Formula & Space group & System & Method & Remark & Result \\
\hline
ZnPt3Ca2Si4 & P-4m2, No. 115 & - & DFT-r2SCAN & - & intraband plasma frequency 5.21 eV; square root of the mean-square Fermi velocity 7.03 ×10⁵ m/s; ρλ 13.4 ×10⁻¹⁶ Ω m²; ħω_p,min 3.80 eV; Drude plasma energy (maximum over directions) 5.78 eV; ρ0λ along the best axis 11.0 ×10⁻¹⁶ Ω m² \\
Zn3AuSc2 & Pmm2, No. 25 & - & DFT-r2SCAN & - & Zn–Zn nearest-neighbor distance 2.46 angstrom; Au–Zn nearest-neighbor distance 2.57 angstrom; Sc–Zn nearest-neighbor distance 2.93 angstrom; Sc–Au nearest-neighbor distance 2.95 angstrom \\
CuPd3La4 & Pmm2, No. 25 & - & DFT-r2SCAN & - & elastic modulus c44 23.3 GPa; elastic modulus c55 10.5 GPa; elastic modulus c66 17.3 GPa \\
KRuO3 & R-3 & - & DFT-r2SCAN & - & me* in the ab plane 31 mₑ; conduction-band effective mass along c 12 mₑ \\
K3NdAs2S8 & C2/c & - & r2SCAN+rVV10 & 4f levels left out & pressure coefficient of the band gap dE_g/dP -59.5 meV/GPa; theoretical change in band gap per unit volumetric strain 1.05 eV; theoretical direct band gap deformation potential ∂Eg,dir/∂ln V 1.06 eV; K 17.6 GPa \\
Zn2Ni3O8 & C2/m & - & r2SCAN+U & - & principal component of the electric field gradient at the zinc site -2.99 ×10²¹ V/m²; quadrupole asymmetry parameter for zinc 0.93; unsigned quadrupole coupling constant (QCC) of Zn 8.83 MHz; highest-frequency Zn NQR line 2.36 MHz \\
AlCa2LiSi2 & Ibam, No. 72 & - & DFT-r2SCAN & - & atomic volume 21 Å³/atom \\
CoZrHf3 & Cmmm, No. 65 & - & DFT-r2SCAN & - & interband ε2 at 3 eV 15; interband ε2 at 5 eV 8.7 \\
Eu2MgWO6 & I4/m & - & DFT-r2SCAN & - & W–O nearest-neighbor distance 1.93 angstrom; Mg–O nearest-neighbor distance 2.05 angstrom; Eu–O nearest-neighbor distance 2.54 angstrom \\
SnLa4P2 & I-42d, No. 122 & recoil-free γ-ray resonance absorption by tin-119 & r2SCAN+rVV10 & - & isomer shift (IS) at the Sn site relative to CaSnO3 or SnO2 1.91 mm/s; Mössbauer quadrupole splitting of tin -0.02 mm/s; principal component of the electric field gradient at the tin site 0.26 ×10²¹ V/m²; quadrupole asymmetry parameter for tin 0.00 \\
Al2ZnPt & Cmcm, No. 63 & - & DFT-r2SCAN & metallic, and in good metals electrons carry most of the heat & Pugh's ratio B/G 2.21; longitudinal acoustic velocity 4.49 km s⁻¹; transverse elastic wave velocity vt 2.38 km s⁻¹; Debye velocity 2.66 km s⁻¹; ΘD 317 K; lower limit of lattice thermal conductivity 0.83 W/(m·K) \\
InLa2N3 & C2/c, No. 15 & - & r2SCAN with spin–orbit coupling & - & VB spin splitting 0.00 meV; valence-band spin-splitting strength αv 0.00 eV Å; spin splitting of the conduction band 0.00 meV; conduction band spin splitting parameter αc 0.00 eV Å \\